Calculated properties

At the rev-vdW-DF2 level, the reaction Si(CH3)(N(C(CH3)(NCH3))(CH3))* → SiN(C(CH3)(NCH3))(CH3)* + CH3* on Ir(111) shows a d(Si–C) at the transition state for the bond being cleaved of 2.09 Å, an absolute value of the transition-state imaginary frequency, frozen slab of 124 cm⁻¹, a total net Bader charge of the adsorbed species in the TS geometry of 0.94 e and a zero-point vibrational energy correction to the forward reaction barrier of -0.05 eV.

At the rev-vdW-DF2 level, the reaction cyclo[CH(SiH)CHCHCHCH]* → (Cp)* + SiH* on Si-terminated ZrSi2(021) (axes c < a < b) shows a d(Si–C) at the transition state for the bond being cleaved of 2.25 Å, an absolute value of the transition-state imaginary frequency, frozen slab of 127 cm⁻¹, a total net Bader charge of the adsorbed species in the TS geometry of -0.50 e and a zero-point vibrational energy correction to the forward reaction barrier of -0.04 eV.

According to rev-vdW-DF2, the reaction cyclo[CH(SiH2)CHCHCHCH]* → (Cp)* + SiH2* on Ni/Si-terminated NiSi(111) (remark: further bonds break past the saddle) has a d(Si–C) at the transition state for the bond being cleaved of 2.36 Å, an absolute value of the transition-state imaginary frequency, frozen slab of 86 cm⁻¹, a total net Bader charge of the adsorbed species in the TS geometry of -1.33 e and a zero-point vibrational energy correction to the forward reaction barrier of 0.00 eV.

At the rev-vdW-DF2 level, the reaction cyclo[CH(SiCl)CHCHCHCH]* → (Cp)* + SiCl* on Si-terminated TiSi(210) (axes b < c < a) (remark: the saddle has no imaginary mode on a rigid slab) shows a d(Si–C) at the transition state for the bond being cleaved of 1.99 Å, a total net Bader charge of the adsorbed species in the TS geometry of -0.90 e and a zero-point vibrational energy correction to the forward reaction barrier of -0.03 eV.

According to rev-vdW-DF2, the reaction cyclo[CH(SiH2)CHCHCHCH]* → (Cp)* + SiH2* on Si-terminated CoSi2(111) has a d(Si–C) at the transition state for the bond being cleaved of 2.35 Å, an absolute value of the transition-state imaginary frequency, frozen slab of 239 cm⁻¹, a total net Bader charge of the adsorbed species in the TS geometry of -0.44 e and a zero-point vibrational energy correction to the forward reaction barrier of -0.04 eV.